Formula & Space group & System & Method & Remark & Result \\
\hline
trigonal Li2PbF6 (lithium hexafluoroplumbate) & P-31m & - & r²SCAN+rVV10 & or more & energy separation to the next conduction band at the CBM 5.00 eV; closest approach in energy of the next band to the lowest conduction band in the vicinity of the CBM 5.00 eV \\
tetragonal HfCl2F2 & I4/mmm & - & DFT-HSE06 & - & calculated band gap Eg 4.7 eV \\
hexagonal ThZn2(10-11) & P6/mmm & - & DFT-PBE & - & work function 3.5 eV \\
trigonal BiAl3O6 & P-3 & - & r²SCAN+D4 & - & calculated band gap Eg 3.4 eV \\
monoclinic LaCuSe2 & P21/c & H interstitial defect & the study of a defect (r²SCAN, against HSE06's band edges) & - & energy of formation of the defect with the Fermi energy at the gap centre, in the growth limit that favours it 1.54 eV \\
hexagonal MgRh6Ge4 & P-6m2 & - & DFT-r2SCAN & - & formation energy -0.6 eV atom⁻¹ \\
cubic La2ScIn & Fm-3m & - & DFT-PBE & - & cell volume per atom 31 Å³ per atom \\
cubic Cs2LiLuCl6 & Fm-3m & - & DFT-r2SCAN & - & formation energy -2.4 eV atom⁻¹ \\